EtI adsorbed on bare monoclinic WO3(001), coverage 0.92 per nm², intact | r²SCAN+rVV10 (remark: not checked against measurements) | adsorption energy (negative if bound): -0.83 eV
gas-phase ion-pair formation e⁻ + Al(iPr) → Al⁺ + iPr⁻ + e⁻ | ωB97M-V//ωB97X-D3(BJ) (remark: not checked against measurements) | thermochemical threshold energy at 0 K: 8.56 eV
free-standing (110) slab of tetragonal (P42/nmc) Hf0.5Zr0.5O2 with 7 cation layers, indexing cell: 3.6 × 3.6 × 5.2 Å, cation order: alternating Hf/Zr planes, adsorbates: none | r²SCAN+rVV10 (remark: this method missed its lab check; the film left that phase as it relaxed, and what it became depends on the search) | change from the bulk in the spacing between cation layers 1 and 2 (counted from the face with the higher vacuum level): 6.4 % | change from the bulk in the spacing between cation layers 2 and 3 (counted from the face with the higher vacuum level): 4.2 % | change from the bulk in the spacing between cation layers 3 and 4 (counted from the face with the higher vacuum level): 5.2 % | change from the bulk in the spacing between cation layers 4 and 5 (counted from the face with the higher vacuum level): 4.4 % | change from the bulk in the spacing between cation layers 5 and 6 (counted from the face with the higher vacuum level): 5.1 % | change from the bulk in the spacing between cation layers 6 and 7 (counted from the face with the higher vacuum level): 4.8 %
rutile SnO2, molybdenum in an interstitial position (Mo(i)) | HSE06 hybrid DFT (remark: this charge state isn't settled) | distance from the Mo atom to its nearest neighbour, O (charge +3): 2.02 Å | distance from the Mo atom to its nearest neighbour, O (charge +2): 2.02 Å